Simulation summary

Crystal & Space group & Case & Method & Result \\
\hline
Rh$_3$Zn$_2$Sb & P-3m1 & uniaxially strained by -1.6% along [11-20] & LDA & mean density of states in a window of roughly ±0.2 eV centred on E$_F$ 0.421 states/eV per atom; axial stress under uniaxial loading (tensile positive) -0.322 GPa \\
V$_8$Ge & I4/mmm & - & HSE06 & mean density of states in a window of roughly ±0.2 eV centred on E$_F$ 0.847 states/eV per atom \\
Zr$_2$TiBi & Cmcm & - & r2SCAN-L & mean density of states in a window of roughly ±0.2 eV centred on E$_F$ 1.098 states/eV per atom \\
ScHfGa$_4$ & F-43m & constrained to the ScHfAl$_4$ lattice & PBEsol & mean density of states in a window of roughly ±0.2 eV centred on E$_F$ 0.385 states/eV per atom \\
Y4AsN2Se & P2/m & - & HSE06 & mean density of states in a window of roughly ±0.2 eV centred on E$_F$ 0.212 states/eV per atom; Hill-averaged shear modulus G$_H$ 75.14 GPa; Hill-averaged Young's modulus 185.6 GPa; Poisson's ratio ν$_H$ in the Hill approximation 0.235; v$_L$ (polycrystal) 6.050 km/s; transverse wave speed c$_T$ in a polycrystalline solid 3.561 km/s \\
Co2CuIn2 & I4/mmm & -2.4% uniaxial strain along [100] & PBEsol & mean density of states in a window of roughly ±0.2 eV centred on E$_F$ 0.834 states/eV per atom; degree of spin polarisation around E$_F$ -61.08 %; largest atomic spin magnetic moment 1.482 μ_B; strain energy E$_s$ 1.095 meV/atom; axial stress under uniaxial loading (tensile positive) -1.118 GPa \\
Pd4Cu3Sn2 & C2/m & +2% biaxial strain in the (100) plane & optB88-vdW & mean density of states in a window of roughly ±0.2 eV centred on E$_F$ 0.295 states/eV per atom \\
TiPt$_2$Al & Fm-3m & - & PBEsol & mean density of states in a window of roughly ±0.2 eV centred on E$_F$ 0.841 states/eV per atom; average electron speed at the Fermi level 3.857 10⁵ m/s \\
Cd$_2$Au$_2$AsSb & P3m1 & - & PBEsol & mean density of states in a window of roughly ±0.2 eV centred on E$_F$ 0.329 states/eV per atom \\
VCoFe & P4/nmm & - & LDA & mean density of states in a window of roughly ±0.2 eV centred on E$_F$ 0.969 states/eV per atom; degree of spin polarisation around E$_F$ -28.56 %; largest atomic spin magnetic moment 1.816 μ_B \\
CoNi$_3$SiGe & P3m1 & 3 GPa & PBEsol & mean density of states in a window of roughly ±0.2 eV centred on E$_F$ 0.566 states/eV per atom \\
TiMn$_2$P$_2$ & I4/mmm & - & optB88-vdW & mean density of states in a window of roughly ±0.2 eV centred on E$_F$ 0.952 states/eV per atom \\
C15 HfNi$_2$ & - & - & v2-sregTM & mean density of states in a window of roughly ±0.2 eV centred on E$_F$ 0.607 states/eV per atom \\
W$_2$N$_3$Br$_3$ & Pm & - & OFR2 & mean density of states in a window of roughly ±0.2 eV centred on E$_F$ 0.359 states/eV per atom \\
ScHfP2 & P4/mmm & - & OFR2 & mean density of states in a window of roughly ±0.2 eV centred on E$_F$ 0.316 states/eV per atom; average electron speed at the Fermi level 7.595 10⁵ m/s \\
Sr$_2$RhCdN & P4/mmm & - & revTPSS & mean density of states in a window of roughly ±0.2 eV centred on E$_F$ 0.404 states/eV per atom \\
Ti$_2$W$_7$ & P-3m1 & uniaxially strained by +2.4% along [1-100] & PBEsol & mean density of states in a window of roughly ±0.2 eV centred on E$_F$ 0.689 states/eV per atom; strain energy E$_s$ 5.903 meV/atom; axial stress under uniaxial loading (tensile positive) 5.183 GPa \\
Ni2In & Cmcm & +3% uniaxial strain along [100], other dimensions held & MS2 & mean density of states in a window of roughly ±0.2 eV centred on E$_F$ 0.786 states/eV per atom \\
Nb$_2$TaVGe$_2$ & Immm & constrained to the Hf$_2$TaVGe$_2$ lattice & r2SCAN & mean density of states in a window of roughly ±0.2 eV centred on E$_F$ 0.613 states/eV per atom \\
Pt$_2$Pd$_3$Si$_4$ & P3m1 & 5 GPa & HSE06 & mean density of states in a window of roughly ±0.2 eV centred on E$_F$ 0.262 states/eV per atom \\
NbSiSe & P4/nmm & ε$_{biax}$ = +1.6% in the (001) plane, all other strains zero & LDA (VWN) & mean density of states in a window of roughly ±0.2 eV centred on E$_F$ 0.443 states/eV per atom \\
antiperovskite La$_3$InN & - & (001) biaxial strain, ε = +4.5% & PBEsol & mean density of states in a window of roughly ±0.2 eV centred on E$_F$ 0.548 states/eV per atom; strain energy E$_s$ 45.49 meV/atom; direction-averaged in-plane stress σ$_{ip}$ (positive for tension) 5.732 GPa \\
CoPd$_7$ & Fm-3m & - & LDA & mean density of states in a window of roughly ±0.2 eV centred on E$_F$ 1.761 states/eV per atom; degree of spin polarisation around E$_F$ -47.52 %; largest atomic spin magnetic moment 2.085 μ_B \\
Co$_3$Cu$_5$ & P4mm & - & MS-PBEl & mean density of states in a window of roughly ±0.2 eV centred on E$_F$ 0.488 states/eV per atom; degree of spin polarisation around E$_F$ -50.86 %; largest atomic spin magnetic moment 1.805 μ_B \\
HgInAs & C2/m & - & PBEsol & mean density of states in a window of roughly ±0.2 eV centred on E$_F$ 0.335 states/eV per atom \\
ScPdAs$_2$ & P4/nmm & - & HISS & mean density of states in a window of roughly ±0.2 eV centred on E$_F$ 0.511 states/eV per atom \\
Co$_2$Pd$_2$Ni$_3$ & C2/m & - & r2SCAN & mean density of states in a window of roughly ±0.2 eV centred on E$_F$ 0.818 states/eV per atom; degree of spin polarisation around E$_F$ -71.34 %; largest atomic spin magnetic moment 2.150 μ_B \\
Pt$_3$AuZn$_4$ & P4/mmm & - & r2SCAN & mean density of states in a window of roughly ±0.2 eV centred on E$_F$ 0.228 states/eV per atom \\
Ba$_2$LaCoO$_6$ & Fm-3m & (001) biaxial strain, ε = -1% & PBEsol & mean density of states in a window of roughly ±0.2 eV centred on E$_F$ 0.519 states/eV per atom; degree of spin polarisation around E$_F$ -99.42 %; largest atomic spin magnetic moment 1.368 μ_B; strain energy E$_s$ 2.911 meV/atom; direction-averaged in-plane stress σ$_{ip}$ (positive for tension) -3.108 GPa \\
La$_2$Cd$_2$Ge & Cmcm & - & r2SCAN & mean density of states in a window of roughly ±0.2 eV centred on E$_F$ 0.806 states/eV per atom \\
Ti$_2$Sn & P6$_3$/mmc & - & LDA & mean density of states in a window of roughly ±0.2 eV centred on E$_F$ 0.592 states/eV per atom \\
BaAu$_2$AlGa & Pmm2 & strained +2.4% in shear between [010] and [001] & vdW-DF2 & mean density of states in a window of roughly ±0.2 eV centred on E$_F$ 0.598 states/eV per atom \\